Computed values

When a copper-on-palladium substitution (site 2 of 3) in tetragonal La<sub>2</sub>Pd<sub>4</sub>BiSb<sub>3</sub> in P-4m2, tetragonal (1 out of 16) is calculated with r²SCAN, the N(E) within ~0.4 eV of E<sub>F</sub> is 0.401 states/eV per atom. We ran r²SCAN on a neutral yttrium self-interstitial in hexagonal Y<sub>6</sub>AlTe<sub>2</sub> in P-62m, hexagonal (27-atom supercell, elemental reference states) and found that its E<sub>form</sub> is 2.38 eV. When Pb substituting for Bi (site 2 of 3) in Bi3SbSe3Te3 in Cm (1 in 9) is calculated with r²SCAN+rVV10 (remark: doubtful: the moment doesn't fit the electron count, so bands are partly filled on this k-mesh), the total spin moment per cell is 0.556 Bohr magnetons and the maximum local spin moment is 0.075 Bohr magnetons. When cubic MnCo<sub>3</sub>Se<sub>4</sub> in P-43m, cubic is calculated with r²SCAN, the N(E) within ~0.4 eV of E<sub>F</sub> is 0.823 states/eV per atom, the spin polarization near the Fermi level is 18.97 % and the maximum local spin moment is 2.605 Bohr magnetons.